* trigonal Sn2AuNi2 (P3m1, trigonal): HSE12 density of electronic states g(E) within roughly 0.2 eV on either side of the Fermi level 0.267 states/eV per atom
* monoclinic Nb2InAlO8 (P2, monoclinic): r2SCAN+D3(BJ)-ATM atomic volume 11.0 Å³/atom
* SrPtAs (P63/mmc): RPA@r2SCAN formation energy from the elements -1.07 eV atom⁻¹
* orthorhombic SiS2 (Ibam), -1.5% uniaxial strain along [100]: rev-vdW-DF2 strain energy 0.128 meV per atom, uniaxial normal stress (compression negative) -0.077 GPa
* trigonal Ga3InTe3S (P3m1, trigonal), -1% biaxial strain in the (0001) plane: r2SCAN+D3(BJ) strain perpendicular to the (0001) plane 0.582 %
* tetragonal In3CuSb2S2 (P-4m2, tetragonal): PBEsol theoretical band gap 0.00 eV
* tetragonal GaAgPt2 (I4/mmm, tetragonal): HSE03+SOC theoretical band gap 0.00 eV
* cubic Al2RuZr (F-43m, cubic): SCAN hole conductivity effective mass (directional harmonic mean) 0.412 m₀